Formula, Space group, Case, Method, Remark, Top optical phonon [cm-1]
TiAl, Pnma, -, PET-OMAD-S (machine-learned potential), without LO-TO splitting, 356
Cd3SSeTe, Imm2, on the lattice of Hg3SSeTe, r2SCAN meta-GGA, without LO-TO splitting, 237
orthorhombic Ac1 Lu1 Se3, Cmcm, -, HISS, without LO-TO splitting, 216
hafnium lead carbide MAX phase, -, -1.5% (0001) biaxial strain, DFT (PBEsol), without LO-TO splitting, 613
tetragonal Mg1 Zn8, I4/mmm, -, HSE06 hybrid DFT, without LO-TO splitting, 239
Cu2SnGeTe4, Fmm2, on the lattice of Na2SnGeTe4, DFT (PBEsol), without LO-TO splitting, 172
AlPS2Se2, C2, -, r²SCAN+D3(BJ), without LO-TO splitting, 536
trigonal O1 Ti6, P-31m, under uniaxial strain of +1% in the [11-20] direction, GFN1-xTB (tight binding), without LO-TO splitting, 315
Nb2VRh, P4/mmm, -, PET-OMat-S (machine-learned potential), without LO-TO splitting, 276
monoclinic B1 Ga2 In1 P1 Sb3, Cm, +1% (010) biaxial strain, DFT (PBEsol), without LO-TO splitting, 576
hexagonal Nb2 Ni1, P6_3/mmc, -, DFT (PBEsol), without LO-TO splitting, 211
tetragonal Ru1 Zn2, P4/mmm, -, vdW-DF3-opt1, without LO-TO splitting, 284